Simulation summary

[r2SCAN+rVV10//PBE0-D3(BJ)] gas-phase reaction Rh(EtCp)(cod) → Rh(EtCp) + cod, cod: 1,5-cyclooctadiene (remark: not checked against measurements): reaction enthalpy at 298 K = 395.5 kJ/mol
[PW6B95-D3(BJ)//ωB97X-D3(BJ)] formation of CoH(SiHCl2)(CO)3 from Co(CO)3 and SiH2Cl2 by gas-phase oxidative addition (remark: the same calculation in ωB97M-V missed its lab check on transition metals' reaction enthalpies; the bond is only partly broken in the product): reaction enthalpy at 298 K = -52.4 kJ/mol
[r2SCAN-D4//PBE0-D3(BJ)] the gas-phase reaction Si(OMe)4 + NH3 → Si(NH2)(OMe)3 + MeOH (remark: not checked against measurements): reaction enthalpy at 298 K = 50.4 kJ/mol
[ωB97M-V//PBE0-D3(BJ)] gas-phase reaction Te(vinyl)2 → TeH(vinyl) + C2H2 (remark: not checked against measurements): reaction enthalpy at 298 K = 146.6 kJ/mol, Gibbs energy of reaction at 298 K and 1 bar = 102 kJ/mol, Gibbs energy of reaction at 500 K and 1 bar = 71 kJ/mol, Gibbs energy of reaction at 700 K and 1 bar = 39 kJ/mol
[PBE0-D3(BJ)//ωB97X-D3(BJ)] NbI5 + SiCl2 → Nb(SiCl2I)I4 (insertion, gas phase) (remark: the same calculation in ωB97M-V missed its lab check on transition metals' reaction enthalpies; the bond is only partly broken in the product): reaction enthalpy at 298 K = -158.4 kJ/mol
[ωB97M(2)//PBE0-D3(BJ)] the gas-phase reaction PtMe2(cod) + HF → PtMeF(cod) + CH4, cod: 1,5-cyclooctadiene (remark: not checked against measurements): reaction enthalpy at 298 K = -44.3 kJ/mol
[PBE0-D3(BJ)//ωB97X-D3(BJ)] gas-phase reaction Si(CH3)3(OCH3) + Si(OCH3)(OSiH3)3 → Si(CH3)3(OSi(OSiH3)3) + CH3OCH3, second reactant: a molecular model of a methoxy group; surface modeled: silica (remark: not checked against measurements): reaction enthalpy at 298 K = -44.5 kJ/mol
[ωB97M(2)//PBE0-D3(BJ)] gas-phase reaction Mo(NMe2)4 → MoH(NMe2)3 + MeN=CH2 (remark: not checked against measurements; a ground state's spin is unsure): reaction enthalpy at 298 K = 197.4 kJ/mol
[r2SCAN-D4//ωB97X-D3(BJ)] ligand-exchange pathway from InF3 + Si2H6 to InHF2 + SiH3SiH2F in the gas phase (remark: not checked against measurements): reaction enthalpy at 298 K = -99.3 kJ/mol
[ωB97M-V//ωB97X-D3(BJ)] SiCl(CH3)3 + SiH4 → CH3SiCl(CH3)SiH3 + CH4 (silylation, gas phase) (remark: not checked against measurements): reaction enthalpy at 298 K = 17.4 kJ/mol, Gibbs energy of reaction at 100 °C and 1 bar = 12.4 kJ/mol, Gibbs energy of reaction at 200 °C and 1 bar = 11.4 kJ/mol, Gibbs energy of reaction at 300 °C and 1 bar = 10.5 kJ/mol, Gibbs energy of reaction at 400 °C and 1 bar = 9.6 kJ/mol
[rev-vdW-DF2//PBE0-D3(BJ)] the gas-phase reaction Si(CH3)3(OC(CH3)(CHC(CH3)(O))) → Si(CH3)3(OC(CH3)(CHCO)) + CH3: reaction enthalpy at 298 K = 341.6 kJ/mol
[CCSD(T)//PBE0-D3(BJ)] gas-phase reaction GaBr3 + H2S → GaBr2(SH) + HBr (remark: not checked against measurements): reaction enthalpy at 298 K = 27.6 kJ/mol
[ωB97M-V//ωB97X-D3(BJ)] gas-phase protolysis Ru(EtCp)2 + CH3OH → Ru(CH3O)(EtCp) + EtCpH, EtCpH: 1-ethylcyclopentadiene (remark: this method missed its lab check on transition metals' reaction enthalpies): reaction enthalpy at 298 K = 258.0 kJ/mol, Gibbs energy of reaction at 100 °C and 1 bar = 240.3 kJ/mol, Gibbs energy of reaction at 200 °C and 1 bar = 236.0 kJ/mol, Gibbs energy of reaction at 300 °C and 1 bar = 231.7 kJ/mol, Gibbs energy of reaction at 400 °C and 1 bar = 227.6 kJ/mol
[r2SCAN-D4//PBE0-D3(BJ)] gas-phase reaction Si(CH3)3(N(C(CH3)(NCH3))(CH3)) → Si(CH3)3(NC(CH3)(NCH3)) + CH3 (remark: not checked against measurements; a species has a lower, rearranged form): reaction enthalpy at 298 K = 296.7 kJ/mol
[CCSD(T)//PBE0-D3(BJ)] gas-phase reaction Al(C2H5)2(CH3) → Al(C2H5)(CH3) + C2H5 (remark: not checked against measurements): reaction enthalpy at 298 K = 321.0 kJ/mol
[ωB97M(2)//PBE0-D3(BJ)] gas-phase reaction SnH3(OMe) → SnH2 + MeOH (remark: not checked against measurements): reaction enthalpy at 298 K = 96.3 kJ/mol
[ωB97M-V//PBE0-D3(BJ)] gas-phase reaction TaCl5 + HF → TaFCl4 + HCl: reaction enthalpy at 298 K = -35.8 kJ/mol, Gibbs energy of reaction at 298 K and 1 bar = -39 kJ/mol, Gibbs energy of reaction at 500 K and 1 bar = -41 kJ/mol, Gibbs energy of reaction at 700 K and 1 bar = -43 kJ/mol
[RPBE//PBE0-D3(BJ)] gas-phase reaction Al(CH3CH(CH2)CH3)2(iPr-amd) → Al(CH3CH(CH2)CH3)2 + iPr-amd, iPr-amd: N,N'-diisopropylacetamidinate (remark: not checked against measurements): reaction enthalpy at 298 K = 405.0 kJ/mol
[r2SCAN-D4//ωB97X-D3(BJ)] protolytic elimination of HF from NbF5 + HI to form NbF4I in the gas phase (remark: the same calculation in ωB97M-V missed its lab check on transition metals' reaction enthalpies): reaction enthalpy at 298 K = 44.4 kJ/mol
[RPBE//PBE0-D3(BJ)] gas-phase reaction Al(N(CH3)2)2(MeCp) → AlH(N(CH3)2)(MeCp) + CH3NCH2 (remark: not checked against measurements): reaction enthalpy at 298 K = 86.7 kJ/mol
[CCSD(T)//PBE0-D3(BJ)] gas-phase reaction CaEt2 → CaHEt + C2H4 (remark: not checked against measurements): reaction enthalpy at 298 K = 87.7 kJ/mol
[PBE0-D3(BJ)//ωB97X-D3(BJ)] the gas-phase reaction Ru(C2H5)Cp(CO) + SiH(OSiH3)3 → RuH(Si(OSiH3)3)(C2H5)Cp(CO), second reactant: a molecular model of a hydride; surface modeled: silica (remark: not checked against measurements; the bond is only partly broken in the product): reaction enthalpy at 298 K = -117.1 kJ/mol
[CCSD(T)//PBE0-D3(BJ)] the gas-phase reaction AlH(CH3)Br → AlH(CH3) + Br (remark: not checked against measurements): reaction enthalpy at 298 K = 438.8 kJ/mol
[PBE0-D3(BJ)] the gas-phase reaction Co(acac)2 + H2O → Co(OH)(acac) + Hacac, acac: acetylacetonato (remark: not checked against measurements): reaction enthalpy at 298 K = 117.8 kJ/mol, reaction entropy at 298 K and 1 bar = 66 J/(mol K)